Mg4Zn3O7 [#44], oxygen-site nitrogen (site 4 of 7), dopant: N, 2.86% by r2SCAN+D3(BJ)-ATM => calculated max. energy gap near E_F 2.236 eV, calculated gap between the highest occupied and lowest unoccupied levels 0.737 eV
CaY2O4 [#63] by HSE => calculated max. energy gap near E_F 4.767 eV, calculated gap between the highest occupied and lowest unoccupied levels 4.767 eV
Sr2Ag2ZrS5 [#12] by GW (G0W0@r2SCAN) => calculated max. energy gap near E_F 1.227 eV, calculated gap between the highest occupied and lowest unoccupied levels 1.227 eV
Mg3Cd3Zn2O8 [#38], neutral magnesium-on-cadmium antisite (site 2 of 2), supercell size: 32 atoms by SOGGA11-X => calculated max. energy gap near E_F 4.199 eV, calculated gap between the highest occupied and lowest unoccupied levels 4.199 eV